DFT (r2SCAN) gives Ca2Bi2AlBO8 [Cm] (remark: doubtful: the cell and its end members may not have kept one structure) a mixing enthalpy with respect to C2/m CaBiBO₄ and C2/m CaBiAlO₄ of 20.18 meV per atom.